Calculated properties

1. amorphous Ga2O3, Ga atom (with a share of the trapped electrons; neighbours O at 1.85, 1.93, 2.04 and 2.12 Å; nearest metal Ga at 2.48 Å; 2.69 Å from the defect) at interstitial H (charge -1; as a hydroxyl; nearest metals Ga at 2.4 Å, Ga at 2.7 Å, Ga at 3.6 Å, Ga at 3.7 Å and Ga at 3.7 Å): r²SCAN (remark: such values missed their lab check; a learned potential made the glass; metals trap two of the electrons, and in HSE06 such forms are almost never as stable as charge +1) quadrupole coupling C_Q of ⁷¹Ga -15.9 MHz, field-gradient asymmetry η 0.86
2. low-density a-InGaZnO4 (ρ = 4.75 g/cm³), Ga atom (bonded to 4 O; 3.54 Å from the defect) at an O vacancy (charge +2; the missing O was bonded to 1 In, 1 Ga and 1 Zn; nearest metals Zn at 1.7 Å, In at 2.3 Å, Ga at 2.3 Å, Ga at 3.3 Å and Zn at 3.5 Å): HSE06 on r²SCAN geometries (remark: such values missed their lab check; a learned potential made the glass) quadrupole coupling C_Q of ⁷¹Ga -12.9 MHz
3. amorphous InGaZnO_x (In/Ga/Zn molar ratio 3/1/1), Ga atom (bonded to 5 O; 3.74 Å from the defect) at interstitial H (charge -1; as H on metal; nearest metals In at 1.9 Å, In at 1.9 Å, Ga at 2.7 Å, Zn at 3.0 Å and Zn at 3.0 Å): r²SCAN (remark: such values missed their lab check; a learned potential made the glass; usually not the lowest form at this charge; includes a lasting rearrangement of the glass) quadrupole coupling C_Q of ⁷¹Ga 15.3 MHz, field-gradient asymmetry η 0.15
4. amorphous InGaZnO_x (In/Ga/Zn molar ratio 3/1/2), Ga atom (bonded to 4 O at 1.81 to 1.85 Å), no defects, quench #1: LAK on r²SCAN geometries (remark: such values missed their lab check; a learned potential made the glass) quadrupole coupling C_Q of ⁷¹Ga 20.1 MHz
5. non-crystalline In-Ga oxide of metal composition In:Ga = 1:5, Ga atom (bonded to 5 O; 3.33 Å from the defect) at interstitial H (charge +1; as a hydroxyl; nearest metals Ga at 2.4 Å, Ga at 2.5 Å, In at 2.7 Å, Ga at 2.8 Å and Ga at 3.0 Å): LAK on r²SCAN geometries (remark: such values missed their lab check; a learned potential made the glass) quadrupole coupling C_Q of ⁷¹Ga 13.1 MHz
6. amorphous In-Ga-Zn oxide (In:Ga:Zn = 2:1:2), Ga atom (bonded to 4 O; to 5 O without the defect; 2.18 Å from the defect) at an O vacancy holding two H (charge +2; as one H on metal and a hydroxyl; the missing O was bonded to 1 In, 1 Ga and 2 Zn; nearest metals Zn at 1.8 Å, Zn at 2.0 Å, Ga at 2.2 Å, In at 2.9 Å and Zn at 3.3 Å): r²SCAN (remark: such values missed their lab check; a learned potential made the glass) quadrupole coupling C_Q of ⁷¹Ga 45.2 MHz, field-gradient asymmetry η 0.18
7. non-crystalline Ga-Zn oxide of metal composition Ga:Zn = 1:1, Ga atom (with a share of the trapped electrons; neighbours O at 1.88, 1.90 and 1.94 Å; nearest metal Ga at 2.36 Å; 1.5 Å from the defect) at an O vacancy (charge 0; the missing O was bonded to 3 Ga; nearest metals Ga at 1.5 Å, Ga at 1.7 Å, Ga at 2.7 Å, Zn at 3.1 Å and Zn at 3.2 Å): r²SCAN (remark: such values missed their lab check; a learned potential made the glass) quadrupole coupling C_Q of ⁷¹Ga -28.0 MHz, field-gradient asymmetry η 0.71
8. amorphous InGaZnO_x (In/Ga/Zn molar ratio 4/2/3), Ga atom (bonded to 4 O; 3.99 Å from the defect) at an O vacancy holding two H (charge +2; as one H on metal and a hydroxyl; the missing O was bonded to 3 In; nearest metals In at 2.0 Å, In at 2.2 Å, In at 2.2 Å, Ga at 3.0 Å and Zn at 3.1 Å): LAK on r²SCAN geometries (remark: such values missed their lab check; a learned potential made the glass) quadrupole coupling C_Q of ⁷¹Ga 24.2 MHz
9. non-crystalline Ga-Zn oxide of metal composition Ga:Zn = 1:2, Ga atom (neighbours O at 1.91, 1.93, 1.93, 1.96 and 1.97 Å; nearest metal Zn at 2.77 Å; 3.17 Å from the defect) at interstitial H (charge +1; as a hydroxyl; nearest metals Zn at 2.5 Å, Zn at 2.5 Å, Zn at 2.7 Å, Zn at 2.9 Å and Zn at 3.2 Å): LAK on r²SCAN geometries (remark: such values missed their lab check; a learned potential made the glass; includes a lasting rearrangement of the glass) quadrupole coupling C_Q of ⁷¹Ga 18.3 MHz, field-gradient asymmetry η 0.79
10. amorphous InGaZnO_x (In/Ga/Zn molar ratio 1/2/1), Ga atom (bonded to 5 O; 3.95 Å from the defect) at interstitial H (charge +1; as a hydroxyl; nearest metals Zn at 2.4 Å, In at 2.6 Å, In at 2.6 Å, Ga at 2.9 Å and Ga at 3.0 Å): HSE06 on r²SCAN geometries (remark: such values missed their lab check; a learned potential made the glass) quadrupole coupling C_Q of ⁷¹Ga -29.9 MHz
11. non-crystalline In-Ga oxide of metal composition In:Ga = 1:1, Ga atom (bonded to 4 O; 2.44 Å from the defect) at interstitial H (charge -1; as a hydroxyl; nearest metals Ga at 2.4 Å, Ga at 2.4 Å, Ga at 2.6 Å, In at 2.9 Å and In at 3.1 Å): HSE06 on r²SCAN geometries (remark: such values missed their lab check; a learned potential made the glass; it may ionize in a larger cell; metals trap two of the electrons, and in HSE06 such forms are almost never as stable as charge +1; includes a lasting rearrangement of the glass) quadrupole coupling C_Q of ⁷¹Ga -27.1 MHz
12. amorphous InGaZnO_x (In/Ga/Zn molar ratio 1/1/4), Ga atom (with a share of the trapped electrons; neighbours O at 2.01, 2.03 and 2.05 Å; nearest metal Zn at 2.62 Å; 1.45 Å from the defect) at an O vacancy (charge 0; the missing O was bonded to 1 In, 1 Ga and 1 Zn; nearest metals Ga at 1.4 Å, Zn at 1.5 Å, In at 2.8 Å, Ga at 3.3 Å and Zn at 3.5 Å): HSE06 on r²SCAN geometries (remark: such values missed their lab check; a learned potential made the glass) quadrupole coupling C_Q of ⁷¹Ga -21.7 MHz, field-gradient asymmetry η 0.35
13. amorphous InGaZnO_x (In/Ga/Zn molar ratio 2/2/1), Ga atom (bonded to 4 O; 3.55 Å from the defect) at interstitial H (charge -1; as a hydroxyl; nearest metals Zn at 2.6 Å, In at 2.7 Å, In at 2.8 Å, In at 3.0 Å and Ga at 3.2 Å): LAK on r²SCAN geometries (remark: such values missed their lab check; a learned potential made the glass; metals trap two of the electrons, and in HSE06 such forms are almost never as stable as charge +1; includes a lasting rearrangement of the glass) quadrupole coupling C_Q of ⁷¹Ga 17.5 MHz
14. non-crystalline Ga-Zn oxide of metal composition Ga:Zn = 5:1, Ga atom (bonded to 4 O at 1.85 to 1.87 Å) (the higher in coupling of 2 such), no defects, quench #2: LAK on r²SCAN geometries (remark: such values missed their lab check; a learned potential made the glass) quadrupole coupling C_Q of ⁷¹Ga 18.9 MHz
15. amorphous In-Ga-Zn oxide (In:Ga:Zn = 2:3:1), Ga atom (bonded to 5 O; 2.56 Å from the defect) at interstitial H (charge -1; as a hydroxyl; nearest metals Zn at 2.5 Å, Ga at 2.5 Å, Ga at 2.6 Å, Ga at 2.8 Å and Ga at 3.2 Å): r²SCAN (remark: such values missed their lab check; a learned potential made the glass; metals trap two of the electrons, and in HSE06 such forms are almost never as stable as charge +1) quadrupole coupling C_Q of ⁷¹Ga -7.7 MHz, field-gradient asymmetry η 0.50
16. amorphous In-Ga-Zn oxide (In:Ga:Zn = 1:4:1), Ga atom (bonded to 4 O; 3.74 Å from the defect) at an O vacancy holding one H (charge -1; as H on metal; the missing O was bonded to 1 In and 2 Ga; nearest metals Ga at 1.4 Å, In at 1.9 Å, Ga at 2.1 Å, In at 3.4 Å and Ga at 3.5 Å): LAK on r²SCAN geometries (remark: such values missed their lab check; a learned potential made the glass; metals trap two of the electrons, and in HSE06 such forms are almost never as stable as charge +1) quadrupole coupling C_Q of ⁷¹Ga -15.9 MHz